Calculated properties

DFT-PBE run on Si3Ge2Sn (P3m1) finished: average DOS within approximately ±0.2 eV of the Fermi level = 0.069 states/eV per atom
PBE+D3(BJ) run on V3ReS4Se4 (P3m1), at 4 GPa finished: average DOS within approximately ±0.4 eV of the Fermi level = 0.629 states/eV per atom, spin polarization near the Fermi level = -10.94 %, maximum atom-resolved spin moment = 0.693 μ_B
DFT-r2SCAN run on BaPbRu2O6 (I-42m, No. 121) finished: net magnetic moment μ = 0.40 Bohr magnetons per atom
PBE+D3(BJ) run on AlB7N8 (Cmm2) (remark: doubtful) finished: effective mass of electrons = 0.79 m0
DFT-PBEsol run on InAgO (Cmme) finished: E_f = -0.30 eV per atom
DFT-PBE run on InGaTe2 (I222, No. 23), -2% biaxial strain in the (010) plane finished: cell parameter a = 6.866 Å, lattice parameter b = 8.536 Å, unit cell dimension c = 8.320 Å, theoretical density = 5.990 g cm⁻³, avg. NN distance r_NN = 2.894 Å, shortest Ga–neighbor distance in the first coordination shell = 2.690 Å
DFT-r2SCAN run on HfWO5 (Pmn21, No. 31), +1% biaxial strain in the (100) plane finished: cell volume per atom = 14.4 Å³/atom
DFT (LDA) run on MoReS4 (R3m, No. 160) finished: average DOS within approximately ±0.2 eV of the Fermi level = 0.644 states/eV per atom